{"formula": "lanthanum zinc silicide (LaZn3Si2)", "sg": "P6/mmm, No. 191", "xc": "GGA-PBE", "electronic density of states near the Fermi level (within about 0.4 eV) [states/eV per atom]": 0.383}
{"formula": "WK2Br2Cl4", "sg": "I4/mmm, No. 139", "xc": "GGA-PBEsol", "remark": "doubtful: it includes the strain energy of another functional's geometry", "formation energy from the elements [eV per atom]": -1.29}
{"formula": "aluminum phosphide (AlP)", "case": "(110)-oriented film, ~12 Å thick", "xc": "HSE06@PBE", "calculated min. direct gap [eV]": 2.437}
{"formula": "Na2TaNbO6", "sg": "P4/m", "xc": "rSCAN", "calculated energy band gap [eV]": 2.33}
{"formula": "BN", "sg": "P-6m2, No. 187", "case": "2D form, 1-layer slab", "xc": "r²SCAN", "E_vac − E_VBM [eV]": 6.07}
{"formula": "SnSSe", "sg": "Cm", "case": "Bi substituting for Sn (next to 3 S and 3 Se), 25% Bi", "xc": "PBE+D3(BJ)", "calculated E_gap (HOMO-LUMO) [eV]": 0.000}
{"formula": "In2Li2SeS3", "sg": "C2, No. 5", "case": "point defect P_S (site 2 of 2), with 16.7% phosphorus", "xc": "r2SCAN+D4", "total magnetization of the cell [μB]": 1, "maximum spin magnetic moment on a single atom [μB]": 0.445}
{"formula": "perovskite TaKO3", "case": "point defect Pb_K, with 12.5% lead", "xc": "r²SCAN", "unit cell dimension a [Å]": 4.003, "avg. dopant–NN distance (12 neighbors) [Å]": 2.802, "relative change in mean atomic volume [%]": 0.524}
{"formula": "CrZrCN", "sg": "P3m1, No. 156", "xc": "GGA-PBEsol", "calculated energy band gap [eV]": 0.00}
{"formula": "NbTaAsP", "sg": "Imm2, No. 44", "case": "neutral point defect As_Ta, 36-atom supercell", "xc": "GGA-PBE", "electronic density of states near the Fermi level (within about 0.4 eV) [states/eV per atom]": 0.314}
{"formula": "niobium tungsten sulfide (NbW2S6)", "sg": "Cm, No. 8", "case": "2D form, 1-layer slab", "xc": "r2SCAN+D3(BJ)", "energy of cleavage [J m⁻²]": 0.49}
{"formula": "berndtite (SnS2)", "sg": "P-3m1, No. 164", "case": "2D form, 1-layer slab", "xc": "optB88-vdW", "energy of cleavage [J m⁻²]": 0.38}